| formula | space group | case | functional | remark | mean change in bond length on relaxing from the ideal cut [%] | largest distance between nuclei across the wire [Å] |
|---|---|---|---|---|---|---|
| hexagonal Co (cobalt) | P63/mmc | free-standing wire, 0.43 nm across and running along [10-10],, 6-atom repeat unit | DFT-PBEsol | - | -4.6 | 2.9 |
| CoAl | Pm-3m | free-standing 0.55 nm diameter [100] nanowire, 6 atoms per repeat, as Al3Co3 | DFT-PBEsol | - | -2.1 | 4.2 |
| orthorhombic TiSi (titanium monosilicide) | Pnma | free-standing wire, 0.59 nm across and running along [100],, modeled as a periodic Ti6Si6 cell of 12 atoms | DFT (r2SCAN) | partly reconstructed from the ideal cut; magnetic here, unlike the bulk, perhaps spuriously | 3.2 | 5.2 |
| cubic RuAl (ruthenium aluminide) | Pm-3m | free-standing wire, 1.56 nm across and running along [111],, modeled as a periodic Al37Ru37 cell of 74 atoms | DFT (r2SCAN) | magnetic here, unlike the bulk, perhaps spuriously | -0.7 | 14.3 |
| PtAl | P213 | free-standing 0.75 nm diameter [111] nanowire, 26 atoms per repeat, as Al13Pt13 | DFT (r2SCAN) | partly reconstructed from the ideal cut | 3.7 | 6.7 |
| cubic RhSi (rhodium silicide) | P213 | free-standing wire, 1.04 nm across and running along [111],, modeled as a periodic Rh27Si27 cell of 54 atoms | DFT (r2SCAN) | partly reconstructed from the ideal cut | -1.3 | 9.9 |
| Pt | Fm-3m | free-standing 0.93 nm diameter [111] nanowire, 31 atoms per repeat | DFT-PBEsol | - | -1.7 | 8.0 |
| cubic NiAl (nickel monoaluminide) | Pm-3m | free-standing wire, 2.14 nm across and running along [100],, modeled as a periodic Al44Ni44 cell of 88 atoms | DFT (r2SCAN) | - | -0.5 | 20.6 |
| tetragonal WSi2 (tungsten disilicide) | I4/mmm | free-standing wire, 0.58 nm across and running along [110],, modeled as a periodic W3Si6 cell of 9 atoms | DFT (r2SCAN) | partly reconstructed from the ideal cut; magnetic here, unlike the bulk, perhaps spuriously | 2.6 | 5.2 |
| cubic CoSi2 (cobalt disilicide) | Fm-3m | free-standing wire, 1.32 nm across and running along [110],, modeled as a periodic Co14Si27 cell of 41 atoms | DFT (r2SCAN) | magnetic here, unlike the bulk, perhaps spuriously | -1.3 | 12.3 |
| cubic Nb (niobium) | Im-3m | free-standing wire, 1.73 nm across and running along [111],, 37-atom repeat unit | DFT (r2SCAN) | magnetic here, unlike the bulk, perhaps spuriously | -1.5 | 15.7 |
| cubic Mo (molybdenum) | Im-3m | free-standing wire, 0.75 nm across and running along [100],, 9-atom repeat unit | DFT (r2SCAN) | magnetic here, unlike the bulk, perhaps spuriously | -3.4 | 5.7 |
| Os | P63/mmc | free-standing 1 nm diameter [0001] nanowire, 24 atoms per repeat | DFT (r2SCAN) | magnetic here, unlike the bulk, perhaps spuriously | -1.8 | 8.0 |
| Al | Fm-3m | free-standing 1 nm diameter [110] nanowire, 14 atoms per repeat | DFT (r2SCAN) | - | -1.0 | 8.5 |
| hexagonal Ru (ruthenium) | P63/mmc | free-standing wire, 0.64 nm across and running along [0001],, 10-atom repeat unit | DFT (r2SCAN) | magnetic here, unlike the bulk, perhaps spuriously | -3.0 | 5.5 |
| Al3Sc | Pm-3m | free-standing 0.8 nm diameter [100] nanowire, 12 atoms per repeat, as Al9Sc3 | DFT (r2SCAN) | - | -1.2 | 6.4 |
| cubic W (tungsten) | Im-3m | free-standing wire, 1.65 nm across and running along [111],, 37-atom repeat unit | DFT (r2SCAN) | - | -1.2 | 15.1 |
| RhAl | Pm-3m | free-standing 1.46 nm diameter [100] nanowire, 38 atoms per repeat, as Al19Rh19 | DFT (r2SCAN) | - | -0.7 | 13.8 |
| cubic TiN (titanium nitride) | Fm-3m | free-standing wire, 0.79 nm across and running along [111],, modeled as a periodic Ti19N19 cell of 38 atoms | DFT (r2SCAN) | magnetic here, unlike the bulk, perhaps spuriously | -3.4 | 6.5 |
| Mo2N | I41/amd | free-standing 0.55 nm diameter [110] nanowire, 12 atoms per repeat, as Mo8N4 | DFT (r2SCAN) | partly reconstructed from the ideal cut; magnetic here, unlike the bulk, perhaps spuriously | -1.5 | 4.8 |
| cubic RuSi (ruthenium monosilicide) | Pm-3m | free-standing wire, 0.56 nm across and running along [111],, modeled as a periodic Ru5Si5 cell of 10 atoms | DFT (r2SCAN) | magnetic here, unlike the bulk, perhaps spuriously | -1.2 | 4.5 |
| cubic AlIr | Pm-3m | free-standing wire, 0.48 nm across and running along [100],, modeled as a periodic Al2Ir2 cell of 4 atoms | DFT (r2SCAN) | magnetic here, unlike the bulk, perhaps spuriously | -4.0 | 2.9 |
| tetragonal CuAl2 (copper dialuminide) | I4/mcm | free-standing wire, 1 nm across and running along [100],, modeled as a periodic Al22Cu11 cell of 33 atoms | DFT (r2SCAN) | partly reconstructed from the ideal cut | -1.1 | 9.8 |
| NiSi | Pnma | free-standing 0.8 nm diameter [010] nanowire, 14 atoms per repeat, as Ni7Si7 | DFT (r2SCAN) | partly reconstructed from the ideal cut; magnetic here, unlike the bulk, perhaps spuriously | 0.4 | 7.0 |